Simulation summary

Formula; Symmetry; System; Theory; Result
ordered Ga0.5Al0.5N; P3m1, no. 156; +2.4% biaxial strain in the (0001) plane, other dimensions held; RPBE; "energy relative to the unstrained cell 16.91 meV/atom; mean in-plane stress, positive in tension 9.603 GPa"
fcc Ca; Fm-3m; +1% biaxial strain in the (111) plane; DFT (PBEsol); "energy relative to the unstrained cell 0.893 meV/atom; mean in-plane stress, positive in tension 0.375 GPa"
zinc-blende aluminum arsenide; F-43m, no. 216; +2.25% uniaxial strain along [111]; GFN1-xTB (tight binding); "energy relative to the unstrained cell 3.236 meV/atom; uniaxial stress, positive in tension 2.161 GPa"
SnGeSSe; R3m, no. 160; +3% biaxial strain in the (0001) plane; DFT (PBEsol); "energy relative to the unstrained cell 10.90 meV/atom; mean in-plane stress, positive in tension 2.562 GPa"
MgCdS2; P3m1; +1.5% uniaxial strain along [0001]; DFT (PBEsol); "energy relative to the unstrained cell 0.957 meV/atom; uniaxial stress, positive in tension 0.957 GPa"
w-boron nitride; P6_3mc, no. 186; -2% biaxial strain in the (10-10) plane; DFT (PBEsol); "energy relative to the unstrained cell 16.38 meV/atom; mean in-plane stress, positive in tension -22.63 GPa"
ZnO; F-43m; +2.25% biaxial strain in the (001) plane; r2SCAN+rVV10; "energy relative to the unstrained cell 3.367 meV/atom; mean in-plane stress, positive in tension 1.828 GPa"
zinc-blende cadmium selenide; -; +1.6% biaxial strain in the (111) plane; PET-MAD-S 1.6+D3(BJ) (machine-learned potential); "energy relative to the unstrained cell 3.704 meV/atom; mean in-plane stress, positive in tension 1.305 GPa"
layered LiRhO2; R-3m; -1% biaxial strain in the (0001) plane; DFT (PBE); "energy relative to the unstrained cell 1.732 meV/atom; mean in-plane stress, positive in tension -2.817 GPa"
calcite calcium carbonate; R-3c, no. 167; +0.8% biaxial strain in the (0001) plane; PW91; "energy relative to the unstrained cell 0.640 meV/atom; mean in-plane stress, positive in tension 1.010 GPa"
rock-salt NaCl; Fm-3m; -0.75% biaxial strain in the (001) plane; DFT (r2SCAN); "energy relative to the unstrained cell 1.025 meV/atom; mean in-plane stress, positive in tension -0.554 GPa"
ordered Si0.5Ge0.5; P-6m2, no. 187; -2.4% biaxial strain in the (10-10) plane; BLYP; "energy relative to the unstrained cell 13.64 meV/atom; mean in-plane stress, positive in tension -4.043 GPa"
Ti; Fm-3m; -0.8% biaxial strain in the (111) plane; GFN1-xTB (tight binding); "energy relative to the unstrained cell 1.097 meV/atom; mean in-plane stress, positive in tension -2.088 GPa"
lonsdaleite silicon; -; +3% biaxial strain in the (10-10) plane; DFT (r2SCAN); "energy relative to the unstrained cell 24.59 meV/atom; mean in-plane stress, positive in tension 6.235 GPa"
MgMoN2; P63/mmc; +1% biaxial strain in the (0001) plane; DFT (PBE); "energy relative to the unstrained cell 3.923 meV/atom; mean in-plane stress, positive in tension 6.159 GPa"
ScInGaN3; P3m1, no. 156; +2.25% biaxial strain in the (0001) plane; BLYP; "energy relative to the unstrained cell 14.02 meV/atom; mean in-plane stress, positive in tension 7.892 GPa"